Computed values

Within r2SCAN, C₂Sn₂Ta₃Ti in P3m1 is found to have a D_calc of 11.42 g cm⁻³, a mean nearest-neighbor separation of 2.370 Å, a cell parameter a of 3.237 Å, a c lattice constant of 13.66 Å and an average of the 3 shortest interatomic distances from the Ta site of 2.188 Å.
Within PBEsol, Mn₃NNi in P-4m2 is found to have a D_calc of 7.578 g cm⁻³, a mean nearest-neighbor separation of 2.004 Å, a cell parameter a of 3.743 Å, a c lattice constant of 7.431 Å and an average of the 12 shortest interatomic distances from the Ni site of 2.641 Å.
ORa₄S₃ in C2/m was studied in r2SCAN, where its D_calc equals 6.562 g cm⁻³, its mean nearest-neighbor separation equals 3.090 Å, its cell parameter a equals 17.15 Å, its b lattice parameter equals 4.366 Å, its c lattice constant equals 7.638 Å and its angle β between the conventional lattice vectors a and c equals 115.9 degrees.
MoP₄Ta₂Ti in Pmm2 was studied in r2SCAN, where its D_calc equals 8.527 g cm⁻³, its mean nearest-neighbor separation equals 2.498 Å, its cell parameter a equals 3.267 Å, its b lattice parameter equals 6.559 Å, its c lattice constant equals 5.722 Å and its average of the 6 shortest interatomic distances from the Ti site equals 2.491 Å.
La₂Rh in Fm-3m was studied in PBEsol, where its D_calc equals 7.471 g cm⁻³, its mean nearest-neighbor separation equals 3.018 Å, its cell parameter a equals 6.969 Å and its average of the 4 shortest interatomic distances from the La site equals 3.018 Å.
Within r2SCAN, AlAsP₄Sb₄ in I-4m2 is found to have a D_calc of 4.414 g cm⁻³, a mean nearest-neighbor separation of 2.572 Å, a cell parameter a of 3.876 Å, a c lattice constant of 35.70 Å and an average of the 4 shortest interatomic distances from the Sb site of 2.711 Å.
Within PBEsol, SnTe₈V₄ in F-43m is found to have a D_calc of 6.776 g cm⁻³, a mean nearest-neighbor separation of 2.658 Å, a cell parameter a of 10.96 Å and an average of the 4 shortest interatomic distances from the Sn site of 2.735 Å.
Cs₂F₄Zn in I4/mmm was studied in r2SCAN, where its D_calc equals 5.114 g cm⁻³, its mean nearest-neighbor separation equals 2.316 Å, its cell parameter a equals 4.267 Å, its c lattice constant equals 14.52 Å and its average of the 9 shortest interatomic distances from the Cs site equals 3.035 Å.
Within r2SCAN, B₂InN₂P in I-4m2 is found to have a D_calc of 5.007 g cm⁻³, a mean nearest-neighbor separation of 1.831 Å, a cell parameter a of 3.061 Å, a c lattice constant of 13.83 Å and an average of the 4 shortest interatomic distances from the In site of 2.130 Å.
Within r2SCAN+D3(BJ), Y2InSbTe6 in Cm is found to have a D_calc of 5.785 g cm⁻³, a mean nearest-neighbor separation of 2.940 Å, a cell parameter a of 21.17 Å, a b lattice parameter of 4.273 Å, a c lattice constant of 7.568 Å and an angle β between the conventional lattice vectors a and c of 98.31 degrees.
Within r2SCAN, BaMg2PAs in P3m1 is found to have a D_calc of 3.728 g cm⁻³, a mean nearest-neighbor separation of 2.776 Å, a cell parameter a of 4.421 Å, a c lattice constant of 7.679 Å and an average of the 6 shortest interatomic distances from the Ba site of 3.318 Å.
Within r2SCAN, MgSSeZn in Cc is found to have a D_calc of 3.666 g cm⁻³, a mean nearest-neighbor separation of 2.403 Å, a cell parameter a of 8.033 Å, a b lattice parameter of 8.032 Å, a c lattice constant of 6.895 Å and an angle β between the conventional lattice vectors a and c of 125.2 degrees.